Calculated properties

formula	symmetry	system	method	remark	result
Si-Ge bond breaking by OH⁻(aq) in SiGe modeled as a SiH(GeH3)(SiH3)-GeH3 cluster	-	3 further explicit waters, etchant at 1 mol/L, associative path	LC-ωPBE-D3(BJ)/SMD//B3LYP-D4	this method missed its lab check	Gibbs energy of the reactant complex relative to the separated reactants (25 °C) 29.1 kJ/mol; Gibbs energy of the first transition state relative to the separated reactants (Si-O forms, 25 °C) 60.5 kJ/mol; Gibbs energy of the first intermediate relative to the separated reactants (adduct, 25 °C) 43.4 kJ/mol; Gibbs energy of the second intermediate relative to the separated reactants (with the bond broken and a new group on the center, 25 °C) 46.3 kJ/mol; Gibbs energy of the third transition state relative to the separated reactants (H transfer, 25 °C) 49.4 kJ/mol; Gibbs energy of the product complex relative to the separated reactants (25 °C) -32.0 kJ/mol
antiferrodistortive SrTiO3	-	Os substituting for Ti (Os_{Ti}), net spin 2 μB at charge 0 and 1 μB at charge -1	DD-r2SCAN + one-dimensional multiphonon theory with HSE06 coupling	the carrier changes its orbital on the way; depends on the cell's size; may include a distortion of the host itself; such values missed their lab check badly, and real capture can be far faster	direct multiphonon capture cross-section at 300 K (electron capture at charge 0) 9e-15 cm²
bilayer of GaSe-type GaInS2 (S-In-Ga-S from the bottom) on ZrS2 midway between AbC AbbA and AbC BccB stacking	-	sites lettered from the bottom, anions in capitals, strained to a common lattice	HSE06-D3(BJ) on r2SCAN+rVV10 geometries	not checked against measurements; sensitive to the layer spacing, which this method didn't relax	energy relative to AbC AbbA stacking 28.42 meV per unit cell
non-crystalline Ga-Zn oxide of metal composition Ga:Zn = 2:1	-	Zn atom (bonded to 4 O; 3.74 Å from the defect) at interstitial H (charge +1; as a hydroxyl; nearest metals Ga at 2.4 Å, Zn at 2.5 Å, Ga at 2.6 Å, Ga at 3.0 Å and Ga at 3.1 Å)	r2SCAN	not checked against measurements; a learned potential made the glass; without the cell's charged background, about 0.2 eV higher per unit of positive charge; with the core hole its sign may differ	initial-state Zn 1s binding-energy shift (relative to its element's mean in the defect-free film) 0.06 eV; initial-state Zn 1s binding-energy shift (relative to the same atom without the defect) -0.02 eV
reaction H2O2 + Si(OH)3(SiH2SiH3) → H2O + Si(OH)3(OSiH2SiH3) in aqueous solution	-	undissociated molecules at 1 mol/L in pure water, no explicit solvent	DLPNO-CCSD(T)/CBS//B3LYP-D4 plus ωB97M-V/SMD solvation	checked against only a few measurements	Gibbs energy of reaction at 25 °C -544.0 kJ/mol
Ta	No. 229	vacancy-mediated Fe diffusion, on Ta's site, paired with a vacancy of Ta	RPBE on r2SCAN geometries	the same calculation in r2SCAN missed its lab check on differences between solutes	activation energy of diffusion with equilibrium vacancies 3.97 eV; activation energy of diffusion at a fixed vacancy concentration 1.02 eV
CuCl bulk	F-43m	etch reaction CuCl(s) + Hacnac(g) → Cu(acnac)(g) + HCl(g) (acnac = 4-iminopent-2-en-2-olate)	ωB97M-V//r2SCAN+rVV10	only r2SCAN+rVV10 has a lab check's verdict	overall reaction energy per atom removed 2.54 eV
(100) face of germanium in the 2×1 reconstruction, with each dimer passivated by one OH and one H and OH confined to one side of the row	-	etch step (*Ge)2(*GeH)Ge(OH) + HF(g) + H2O(g) → (*Ge)(*GeH)GeF(OH) + *GeH + H2O(g) (HF breaking the Ge-Ge back bond, with H2O as the proton's relay), at the Ge that starts bonded to O at 1.80, Ge at 2.44, Ge at 2.45 and Ge at 2.52 Å, whose 2.44 Å bond breaks, 1.28 nm² cell	HSE06-D3(BJ)//r2SCAN+rVV10	its k-points omit Γ, so the gap may be too wide	lowest unoccupied level of the slab (after the step, with any gaseous product gone, relative to vacuum) -3.88 eV
gaseous SbCl3(OMe2)	-	name: trichloro(dimethyl ether)antimony	binary-encounter-Bethe (BEB) theory on G0W0 levels//ωB97X-D3(BJ)	not checked against measurements	total electron-impact ionization cross section at 12 eV 0.601 Å²; total electron-impact ionization cross section at 15 eV 3.46 Å²; total electron-impact ionization cross section at 20 eV 8.78 Å²; total electron-impact ionization cross section at 30 eV 16.1 Å²; total electron-impact ionization cross section at 50 eV 21.8 Å²; total electron-impact ionization cross section at 70 eV 22.7 Å²
atomic H adsorbed on Al/Ni-terminated NiAl(110) precovered with 3.0 Me-amd per nm²	-	1.64 nm² cell, Me-amd: N,N'-dimethylacetamidinate	rev-vdW-DF2	this method missed its lab check on clean surfaces	formation energy (against H2(g)) -0.42 eV
3C-SiC(001)-2×1 with the rest of the surface covered by H	-	reaction CH3Cl(g) → CH3* + Cl* (dissociative adsorption) at the two atoms of one dimer (bare Si and bare Si), 1.52 nm² cell	transition-state theory on HSE06-D3(BJ)//r2SCAN+rVV10	r2SCAN+rVV10 missed its lab check on barriers	log10 of the rate of crossing the barrier in s⁻¹ (from the gas at 1 Torr, per free site, 1100 °C) 3.9; log10 of the rate of crossing the barrier in s⁻¹ (from the gas at 1 Torr, per free site, 1350 °C) 3.9; log10 of the rate of crossing the barrier in s⁻¹ (from the gas at 1 Torr, per free site, 1600 °C) 3.9; log10 of the rate constant of crossing the barrier in s⁻¹ (from the adsorbed state, 1100 °C) 11.4; log10 of the rate constant of crossing the barrier in s⁻¹ (from the adsorbed state, 1350 °C) 11.7; log10 of the rate constant of crossing the barrier in s⁻¹ (from the adsorbed state, 1600 °C) 12.0
2H-AlN	-	Mo substituting for Al (Mo_{Al}), charge +1, spin 1, about C3v symmetry, nucleus: N with 3 Al at 1.91 Å and 1 Mo at 2.06 Å, 2.06 Å from the atom with the most spin	HSE06	-	principal ¹⁴N hyperfine value (smallest in size) -0.99 MHz; principal ¹⁴N hyperfine value (middle in size) -0.99 MHz; principal ¹⁴N hyperfine value (largest in size) -4.54 MHz; core-polarization part of the isotropic ¹⁴N hyperfine coupling -1.14 MHz
zincite (ZnO)	-	vacancy-H pair (V_{Zn}–H_{i}), net spin 2 μB at charge +1 and 1 μB at charge 0	DD-r2SCAN	the carrier changes its orbital on the way; such barriers missed their lab check, and real ones can be far lower	Marcus capture barrier (electron capture at charge +1) 0.86 eV; Marcus capture barrier (hole capture at charge 0) 0.00 eV
amorphous 1:1:2 indium-gallium-zinc oxide	-	O atom (neighbours Zn at 1.91 Å (which has 4 O), Zn at 2.02 Å (4 O), Zn at 2.03 Å (4 O), In at 2.19 Å (5 O)), defect-free, quenched sample 8, 1 eV broadening, energy scale calibrated to ZnO's measured peak	r2SCAN with a full core hole	not checked against measurements; a learned potential made the glass	peak cross-section of the O K-edge absorption (1st of 3 peaks) 1.01 Mb; peak cross-section of the O K-edge absorption (2nd of 3 peaks) 1.08 Mb; peak cross-section of the O K-edge absorption (3rd of 3 peaks) 0.87 Mb
aqueous-phase scission of the aluminum–oxygen bond in AlCl2(H2O)-OAl(OH)2(H2O) (a molecular model for Al2O3) by H3PO4	-	3 further explicit waters, etchant at 1 mol/L, a path on which the metal first binds the new group	PBE0-D3(BJ)/SMD//B3LYP-D4	this method missed its lab check; the change with temperature is unreliable; the metal has fewer neighbors than in many solids, so may react far more easily than its film; the metal may hold too few waters; ωB97M-V's barriers on metals are below measured ones; forms with a further bridge, which can be much lower, were left out	log10 of the Eyring rate per bond in s⁻¹ (80 °C, 1 mol/L of etchant) 7.4; log10 of the Eyring rate per bond in s⁻¹ (160 °C, 1 mol/L of etchant) 8.3
the reaction Si3H8* → SiH3SiHSiH3* + H* on Si-terminated C54-TiSi2(111) precovered with 8.8 Br per nm²	-	1.36 nm² cell	harmonic transition-state theory on r2SCAN+rVV10//rev-vdW-DF2	the same calculation in rev-vdW-DF2 missed its lab check on clean surfaces' barriers; the surface itself rearranges; the layer rearranges into a lower form than its reference; it may split as it lands; the layer has a lower arrangement that the search missed; counts from the reactant's rearranged layer; the top may be too high, as its layer is in a higher form than the reactant's; the search may have missed a lower arrangement of the layer; may include a further rebuilding of the surface; the layer is metastable	log10 of the forward rate constant in s⁻¹ (200 °C) -11.7; log10 of the forward rate constant in s⁻¹ (300 °C) -7.7; log10 of the forward rate constant in s⁻¹ (400 °C) -4.9